reaction SiH(OH)₃(g) + e⁻ → SiH(OH)₂(g) + OH⁻(g) by PBE0-D3(BJ)//ωB97X-D3(BJ) (remark: not checked against measurements) => thermochemical threshold energy at 0 K 3.96 eV
gas-phase dissociative ionization e⁻ + Ir(MeCp)(CO)2 → Ir(MeCp)(CO) + CO⁺ + 2 e⁻ by ωB97M-V//ωB97X-D3(BJ) (remark: not checked against measurements; a ground state's spin is unsure) => thermochemical threshold energy at 0 K 17.01 eV
the gas-phase ion-pair formation e⁻ + i-Si4H10 → Si(SiH3)3⁺ + H⁻ + e⁻ by PBE0-D3(BJ)//ωB97X-D3(BJ) (remark: not checked against measurements) => thermochemical threshold energy at 0 K 10.11 eV
gas-phase dissociative ionization e⁻ + SnH3Me → SnH2Me + H⁺ + 2 e⁻ by r²SCAN-D4//ωB97X-D3(BJ) (remark: not checked against measurements) => thermochemical threshold energy at 0 K 16.72 eV
gas-phase dissociative electron attachment e⁻ + ZrCp2Cl → ZrCpCl⁻ + Cp by ωB97M-V//ωB97X-D3(BJ) (remark: not checked against measurements; a ground state's spin is unsure) => thermochemical threshold energy at 0 K 3.88 eV
gas-phase ion-pair formation e⁻ + AlMe2(NEtMe) → AlMe2⁻ + NEtMe⁺ (rearranged) + e⁻ by CCSD(T)//ωB97X-D3(BJ) (remark: not checked against measurements) => thermochemical threshold energy at 0 K 8.36 eV
the gas-phase dissociative ionization e⁻ + ZrCl2(OtBu) → ZrCl(OtBu) + Cl⁺ + 2 e⁻ by r²SCAN-D4//ωB97X-D3(BJ) (remark: not checked against measurements; a ground state's spin is unsure) => thermochemical threshold energy at 0 K 18.43 eV
the gas-phase dissociative ionization e⁻ + CH3CHF → CHF + CH3⁺ + 2 e⁻, parent molecule: 1-fluoroethyl radical by ωB97M-V//ωB97X-D3(BJ) (remark: not checked against measurements) => thermochemical threshold energy at 0 K 13.48 eV